crystal	case	method	remark	E_seg relative to a substitutional site in bulk Al (negative if bound) [eV]
Si at the Σ5 symmetric tilt grain boundary on the (210) plane with [001] tilt axis in fcc Al	substituting on the most compressed Al site, one solute atom per 0.89 nm²	DFT-r2SCAN	this method missed its lab check	-0.02